In2SiO3 in No. 36
functional: r²SCAN+rVV10
net spin moment: 0.00 μB/atom